Computed values

- Zn4SeTe3 (space group Pmm2): DFT-PBEsol (remark: doubtful) hole mass (harmonic mean over directions) 0.192 m_e
- NaLi5P2 (space group P3m1): DFT-PBEsol (remark: without LO-TO splitting) top optical phonon 460 cm⁻¹
- CdMgSe4Zn2 (space group Cm): SevenNet-0 (machine-learned potential) volume 26 Å³ per atom
- AuBiPdSn (space group P3m1): DFT-PBEsol density 11.71 g/cm³, mean distance to the nearest neighbour 2.765 Å, lattice constant a 4.298 Å, lattice constant c 5.590 Å, mean distance from the Bi site to its 6 nearest neighbours 2.866 Å